DFT results

Q: What does vdW-DF2 give for CO2 adsorbed on bare Ta(110) (coverage 0.81 per nm², intact) (remark: at best metastable, as a reacted form is lower in r2SCAN+rVV10)?
A: The length of the shortest adsorbate-to-surface C-Ta bond is 2.21 angstrom.